{"formula": "Co2Pt3Si10", "sg": "I4/mmm", "case": "at 3 GPa", "xc": "r2SCAN", "cell parameter a [Å]": 3.836, "lattice parameter c [Å]": 28.96, "crystal density [g/cm³]": 7.670, "⟨d_NN⟩ [Å]": 2.360, "shortest bond length from Si to its first coordination sphere [Å]": 2.301, "first-shell Si bond distance (max.) [Å]": 2.712}
{"formula": "hexagonal zinc telluride", "sg": "P63mc", "xc": "PBEsol", "cell parameter a [Å]": 4.279, "lattice parameter c [Å]": 7.043, "crystal density [g/cm³]": 5.740, "⟨d_NN⟩ [Å]": 2.626, "shortest bond length from Zn to its first coordination sphere [Å]": 2.626, "first-shell Zn bond distance (max.) [Å]": 2.631, "lab value": "a = 4.31, c = 7.09 Å (hexagonal high-temperature form, high-temperature form, above 430 C); ZnTe (F-43m): density 5.65 g/cm³"}
{"formula": "SrCa4Fe2O8", "sg": "I4/mmm", "xc": "PBE+U", "cell parameter a [Å]": 7.989, "lattice parameter c [Å]": 6.200}
{"formula": "NaCdCoF6", "sg": "P321", "xc": "PBE+U", "cell parameter a [Å]": 9.367, "lattice parameter c [Å]": 4.818}